Computed values

| crystal | space group | functional | result |
|---|---|---|---|
| rhombohedral Ba-Pd-Li compound Ba2PdLi | #160 | vdW-DF-C09 | electronic DOS in a window of about ±0.2 eV centered on the Fermi energy 0.841 states/eV per atom; Fermi velocity averaged over the Fermi surface 3.166 10⁵ m/s |
| monoclinic Ba3Pd3Zn3GaSi2 | #8 | r2SCAN | atomic volume 23.8 A^3/atom |